crystal & case & theory & remark & net GPC (Si, 400 °C) [atoms/nm²] & net GPC (Ti, 400 °C) [atoms/nm²] \\
\hline
thermal ALD of TiSi2 on Si-terminated C54 TiSi2(111) using TiBr4 followed by Si3H8 & doses: 10 Pa for 2 s then 100 Pa for 10 s, with 5 s purges & a mean-field microkinetic model on optB88-vdW//rev-vdW-DF2 (worse than guessing on published processes) & this model missed its lab check; saturation is unsure, as dense layers rebuild the surface; no growth of TiSi2; that may be false, as this functional puts deposition too far uphill & -0.18 & -0.088 \\